Calculated properties

DFT (PBEsol) gives the orthorhombic Y₂PtSi (010) surface (Amm2) (film 7.9 angstroms in thickness) a DOS within ~0.2 eV of EF of 0.858 states/eV per atom.

TM predicts that tetragonal YZr₂N₃ (I4/mmm) has a DOS within ~0.2 eV of EF of 0.272 states/eV per atom.

hybrid DFT (HSE06) gives the (100) surface of TiFe2Al5 (I4/mmm) (5.9 Å film) a DOS within ~0.2 eV of EF of 0.235 states/eV per atom, a spin polarisation of the electronic states near the Fermi level of 0.97 % and a maximum atom-resolved spin moment of 2.988 μB.

DFT (PBEsol) gives the orthorhombic Nb₅Au (100) surface (Cmmm) (film 4.6 angstroms in thickness) a DOS within ~0.2 eV of EF of 1.145 states/eV per atom.